Calculated properties

Q: What does r²SCAN give for B on the Se site (B(Se)) in zinc-blende ZnSe (-1 charge state with 2 unpaired e⁻)?
A: The smallest eigenvalue of the on-site force-constant matrix of B is 6.1 eV/Å², the on-site force constant of B along the intermediate principal axis is 6.1 eV/Å² and the on-site IFC of B (stiffest axis) is 13.3 eV/Å².